First-principles data

Task: estimate the PET-MAD-S 1.6 (machine-learned potential) result for K4Ca2Cd2Bi3Sb [Fmm2].
Answer: atomic volume 36.0 Å³/atom

Task: estimate the SCAN+rVV10 result for AsN [C2/m].
Answer: atomic volume 22.8 Å³/atom

Task: estimate the SCAN result for Au1 Hf1 Ti1 [P4/nmm, #129].
Answer: atomic volume 18.2 Å³/atom

Q: What does r²SCAN+D3(BJ) give for S3 Se3 Sn2 Zr1 [P3m1, #156]?
A: The atomic volume is 24.4 Å³/atom.

Q: What does LDA give for Ag3 Br1 F4 Na2 [Cm, #8]?
A: The atomic volume is 14.9 Å³/atom.

Q: What does HISS give for As3 Ga1 In5 P1 Sb2 [P1, #1]?
A: The atomic volume is 28.4 Å³/atom.

Q: What does PET-OMat-S (machine-learned potential) give for In1 Pd1 Rh1 Y1 [F-43m, #216]?
A: The atomic volume is 19.0 Å³/atom.

Task: estimate the SevenNet-0 (machine-learned potential) result for Cd1 F6 Tl2 Zn1 [P4/mmm, #123] (+1.2% biaxial strain parallel to (001)).
Answer: atomic volume 16.8 Å³/atom

Q: What does r²SCAN+rVV10 give for Ge1 Pt4 Si3 [Pm, #6]?
A: The atomic volume is 15.3 Å³/atom.

Task: estimate the HSE06 result for Cs2GaScO4 [P2/m].
Answer: atomic volume 15.3 Å³/atom

Q: What does rMS-RPBEl give for Cu4 In1 Sc1 [F-43m, #216]?
A: The atomic volume is 14.5 Å³/atom.

Q: What does PET-OMat-S (machine-learned potential) give for AuInTe4 [C2/m] (+1.5% biaxial strain in the (001) plane)?
A: The atomic volume is 31.4 Å³/atom.